When substitutional Sb on the Ge site (site 5 of 5) in GeC (P3m1, trigonal) (doped with 20% antimony) is calculated with PBEsol+D3(BJ), the net spin moment of the cell is 1 μB and the largest spin moment on one atom is 0.809 μB.
We ran r²SCAN+rVV10 on Mo substituting for Ge in Fe3Ge (Pm-3m) (1 in 8) (remark: doubtful: the k-mesh, or the interpolation on it, may be too coarse) and found that its net spin moment of the cell is 60 μB.
When a neutral P-on-S antisite in Cs2Al2P2S (C2/m) (35-atom cell) is calculated with AM05, the net spin moment of the cell is 1 μB and the largest spin moment on one atom is 0.596 μB.
When substitutional Sb on the Se site (5-fold site) in MnSe (Amm2, orthorhombic) (1 in every 12 substituted) is calculated with PBEsol+U, the net spin moment of the cell is 0.956 μB and the largest spin moment on one atom is 4.482 μB.
We ran DFT (r2SCAN) on a neutral Sc vacancy in Sc3MnAl3Si2 (P31m) (27-atom cell) (remark: not the ground state; doubtful) and found that its net spin moment of the cell is 6.816 μB.
We ran MS1 on substitutional In on the Mg site (site 2 of 4) in Mg<sub>7</sub>ZnO<sub>8</sub> (R-3m, rhombohedral) (doped with 4.76% indium) (remark: doubtful) and found that its net spin moment of the cell is 0.360 μB and its largest spin moment on one atom is 0.137 μB.
When substitutional Br on the Cl site in Cs<sub>2</sub>NaFeCl<sub>6</sub> (I4/mmm, tetragonal) (1 in every 18 substituted) is calculated with DFT (r2SCAN), the net spin moment of the cell is 15 μB and the largest spin moment on one atom is 4.071 μB.
We ran DFT (r2SCAN) on a neutral vacant K site (10-fold site) in K<sub>5</sub>AuO<sub>2</sub>Te (P4/mmm, tetragonal) (supercell of 36 atoms) and found that its net spin moment of the cell is 1 μB and its largest spin moment on one atom is 0.115 μB.
We ran TASK on a neutral K vacancy in KB2TaO6 (Pmn21) (40-atom cell) and found that its net spin moment of the cell is 1 μB and its largest spin moment on one atom is 0.135 μB.
When a neutral vacant As site (site 2 of 2) in Al<sub>5</sub>As<sub>3</sub>Se<sub>3</sub> (Pm, monoclinic) (supercell of 33 atoms) is calculated with DFT (PBEsol), the net spin moment of the cell is 1 μB and the largest spin moment on one atom is 0.065 μB.
When a neutral Se-on-Ag antisite in Ag3VSe4 (P-43m) (32-atom cell) is calculated with DFT (r2SCAN), the net spin moment of the cell is 1 μB and the largest spin moment on one atom is 0.481 μB.
When substitutional Sb on the Ni site (site 2 of 2) in NiWO<sub>4</sub> (C2/m, monoclinic) (1 in every 4 substituted) is calculated with TASK, the net spin moment of the cell is 5.001 μB and the largest spin moment on one atom is 1.588 μB.
We ran DFT (PBEsol) on substitutional Fe on the Zn site in Zn<sub>2</sub>SiO<sub>4</sub>-II (1 in every 12 substituted) and found that its net spin moment of the cell is 4.074 μB and its largest spin moment on one atom is 3.347 μB.
We ran r²SCAN+rVV10 on substitutional Nb on the Mo site in MoOCl<sub>4</sub> (I4, tetragonal) (1 in every 4 substituted) and found that its net spin moment of the cell is 1 μB and its largest spin moment on one atom is 0.162 μB.
When substitutional Ni on the Al site in zinc-blende AlN (1 in every 27 substituted) is calculated with PBEsol+SOC, the net spin moment of the cell is 2.998 μB, the largest spin moment on one atom is 1.609 μB and the largest orbital moment on one atom, in size is 0.122 μB.
We ran MS2 on substitutional In on the Si site (site 1 of 2) in MgBeSi<sub>2</sub>P<sub>4</sub> (I-4, tetragonal) (1 in every 10 substituted) and found that its net spin moment of the cell is 0.942 μB and its largest spin moment on one atom is 0.063 μB.
We ran HLE16 on a neutral vacant Tl site (5-fold site) in Tl<sub>2</sub>Se<sub>2</sub>O<sub>5</sub> (P1, triclinic) (supercell of 27 atoms) and found that its net spin moment of the cell is 0.999 μB and its largest spin moment on one atom is 0.365 μB.
We ran DFT (r2SCAN) on a neutral Pb interstitial in BaPbOsO6 (P312) (27-atom cell) and found that its net spin moment of the cell is 2 μB and its largest spin moment on one atom is 0.499 μB.
We ran DFT (r2SCAN) on the neutral Li interstitial in Na<sub>2</sub>Te<sub>3</sub>Mo<sub>3</sub>O<sub>16</sub> (C2, monoclinic) (supercell of 24 atoms) and found that its net spin moment of the cell is 1 μB.
When substitutional P on the S site in InGaSSe (C2/m, monoclinic) (1 in every 6 substituted) is calculated with GAM (remark: doubtful), the net spin moment of the cell is 0.332 μB and the largest spin moment on one atom is 0.093 μB.
We ran PBEsol+SOC on substitutional Ti on the Cu site in CuInTe<sub>2</sub> (I-42d, tetragonal) (1 in every 8 substituted) (remark: doubtful: the moment doesn't fit the electron count, so bands are partly filled on this k-mesh) and found that its net spin moment of the cell is 2.191 μB, its largest spin moment on one atom is 1.351 μB and its largest orbital moment on one atom, in size is 0.039 μB.
When substitutional Pt on the Ag site (4-fold site) in Ag<sub>2</sub>SiS<sub>3</sub> (P2<sub>1</sub>/c, monoclinic) (1 in every 8 substituted) is calculated with DFT (LDA) (remark: doubtful: the moment doesn't fit the electron count, so bands are partly filled on this k-mesh), the net spin moment of the cell is 0.504 μB and the largest spin moment on one atom is 0.164 μB.
When substitutional N on the O site (site 4 of 5) in MgZn<sub>4</sub>O<sub>5</sub> (R3m, rhombohedral) (doped with 20% nitrogen) is calculated with PBEsol+D3(BJ) (remark: doubtful), the net spin moment of the cell is 0.149 μB and the largest spin moment on one atom is 0.089 μB.
When Se at a substitutional site (site 1 of 3) in open-framework Si (Si24) (1 in every 36 substituted) is calculated with rev-vdW-DF2 (remark: doubtful), the net spin moment of the cell is 0.224 μB and the largest spin moment on one atom is 0.016 μB.